compound  space group  system  functional  remark  result
Nb1 O56 Se7 Te16  Cm  -  HSE06+D3  -  net magnetic moment 0.00 μB/atom
Ge1 Rb2 S3  C2/m  (110) face  r2SCAN  -  surface energy 0.19 J/m2
Ba2Bi2O5  P21/c  (100) surface  HSE06, as a correction to r2SCAN+rVV10  -  ionisation energy by HSE06 5.30 eV; electron affinity by HSE06 2.49 eV
Mg4 Na1 P3  R-3m  O interstitial  r2SCAN  -  binding energy of one added O atom 2.51 eV; volume that one added O atom takes up 8.5 Å³; change of the cell's net moment with one O atom added 0.00 μB
Cr1 Te4 V1 Zr1  Cm  -  r2SCAN  -  elongation of the equilibrium shape 1.097; flatness of the equilibrium shape 1.55; share of the equilibrium shape on its main form of face 41 %; mean surface energy of the equilibrium shape 0.41 J/m²; formation energy of a 5 nm particle -0.614 eV per atom; sphericity of the equilibrium shape 0.85
O4 Ru1 Y1  Pc  (11-1) face  r2SCAN  may be polar  surface energy 0.94 J/m2
CsLuZnS3  Cmcm  -  r2SCAN+rVV10  -  formation energy -1.76 eV/atom
La3 O1 Zn1  Cmcm  -  r2SCAN+rVV10  -  net magnetic moment 0.00 μB/atom
Cs1 Cu1 S4  P212121  -  r2SCAN+rVV10  -  net magnetic moment 0.00 μB/atom
Ni6Zn3In  P21/m  -  r2SCAN+rVV10  -  density 9.28 g/cm³; energy above competing phases 41 meV/atom; cohesive energy 3.87 eV/atom; states at Fermi level 0.51 per eV per atom
Ga1 La2 Rh3  R-3m  (0001) face  RPBE  -  adsorption energy of CO by RPBE -2.21 eV
Ba3NiO4  R-3c  -  r2SCAN+rVV10  the magnetic order is undecided  largest atomic moment 1.33 μB; magnetisation 0.16 T; lead of parallel spins over the best other order 0.0 meV per magnetic atom
Mg2 S2 Se1 Zn1  Cmc21  (110) face, atoms: as cut  band alignment in G0W0 (on r2SCAN's bands)  -  ionisation energy by G0W0 6.95 eV; electron affinity by G0W0 2.32 eV
Ca1 In2 O4  Pnma  -  a calculation of effective masses (r2SCAN on HSE06's structure, without spin-orbit coupling)  -  mean hole mass 4.34 mₑ; hole mass in the lightest direction 2.87 mₑ; hole mass in the heaviest direction 9.12 mₑ; density-of-states mass of the holes 14.06 mₑ; holes' distance to the next band at their edge 0.07 eV; holes' least distance to the next band, among the states near their edge 0.00 eV
Al1 Mg1 O4 Sc1  P21/m  -  r2SCAN  -  theoretical band gap 4.92 eV
C2 Si1 Zr4  Cmcm  -  r2SCAN  -  elongation of the equilibrium shape 1.07; flatness of the equilibrium shape 1.03; share of the equilibrium shape on its main form of face 49 %; mean surface energy of the equilibrium shape 1.922 J/m²; formation energy of a 5 nm particle -0.631 eV per atom; sphericity of the equilibrium shape 0.89
SiTe  Pnma  -  the single-layer tool (HSE06, on r2SCAN+D4's structure)  -  band gap of a free layer in HSE06 0.64 eV
Nb3 S1 Se3  P63/m  (12-30) face  r2SCAN+rVV10  -  surface energy 1.02 J/m2
perovskite DyVO3  -  -  r2SCAN+U  -  volume 11.2 Å³/atom
Ca2 O5 Sc2  C2/m  -  HSE06  -  theoretical least direct gap 5.27 eV
As1 Li1 Mg1 O4  Pnma  (010) face  band alignment in G0W0 (on r2SCAN's bands)  about 0.9 eV less on a face of like energy  ionisation energy by G0W0 at the most stable face 9.28 eV; electron affinity by G0W0 1.96 eV
Mo1 O4 Zr1  I41/amd  -  r2SCAN+rVV10  -  density 6.68 g/cm³; energy above competing phases 115 meV/atom; cohesive energy 6.76 eV/atom
MoPt3Si4  Pnma  interstitial C  r2SCAN  -  binding energy of one added C atom -2.33 eV; volume that one added C atom takes up 10.4 Å³; change of the cell's net moment with one C atom added 0.00 μB
Ca2 In2 S5  P-3m1  -  DD-RSH-CAM with spin-orbit coupling  -  theoretical band gap 2.25 eV